compound; space group; system; functional; remark; result
β-Ga2O3; C2/m; Ca on Ga's site next to Si on Ga's site, charge +1, spin 1/2, on the Ga site with 4 O at a mean 1.84 Å and the Ga site with 6 O at a mean 2.00 Å, about C1 symmetry, nucleus: Si with 4 O at 1.62 to 1.66 Å, part of the defect, 4.82 Å from the atom with the most spin; DD-PBE0 on HSE06 geometries; -; Voronoi spin population of the atom 0.000 electrons
diamond cubic Si; Fd-3m; In on Si's site next to interstitial Cr, charge +1, spin 2, about Cs symmetry, nucleus: Si with 4 Si at 2.33 to 2.41 Å and 1 Cr at 2.56 Å, 2.56 Å from the atom with the most spin; HSE06; -; "Voronoi spin population of the atom 0.050 electrons; local s-channel spin population (PAW-sphere projection) -0.004 electrons; spin-up minus spin-down p occupation in the atom's PAW sphere 0.004 electrons; d contribution to the site's PAW-sphere spin magnetisation 0.008 electrons"
amorphous Ga-Zn oxide (Ga:Zn = 1:1); -; "Ga atom (neighbours O at 1.79, 1.83, 1.86 and 1.86 Å; nearest metal Ga at 3.11 Å), defect-free, quenched sample 6"; r2SCAN ΔSCF; "not checked against measurements; a learned potential made the glass"; core-electron binding energy shift ΔCEBE of Ga 2p from the Ga mean in the defect-free film -0.21 eV
gaseous WO2H(OiPr); -; name: hydrido(isopropoxo)dioxotungsten; binary-encounter-Bethe (BEB) theory on G0W0 levels//ωB97X-D3(BJ); not checked against measurements; "total electron-impact ionization cross section at 12 eV 0.0974 Å²; total electron-impact ionization cross section at 15 eV 1.44 Å²; total electron-impact ionization cross section at 20 eV 5.24 Å²; total electron-impact ionization cross section at 30 eV 10.9 Å²; total electron-impact ionization cross section at 50 eV 16.0 Å²; total electron-impact ionization cross section at 70 eV 17.5 Å²"